Crystal, System, Functional, Remark, Average length of the stretching bonds [Å]
"SiO2(101) (α-cristobalite, 4.9 single silanols/nm²)", "band of the Hf-Cl stretch of Cl bonded to Hf (mixed with the Hf-O stretch of OH bonded to Hf and Si; the lower in wavenumber of 2 such; one mode per cell) at the reacting site after the step O-HfCl3* + MeOH → O-HfCl2(OMe)* + HCl (earlier: HfCl4 binds at O-H and loses Cl as HCl), cell area 1.6 nm²", PBEsol, the product may have lower forms, 2.391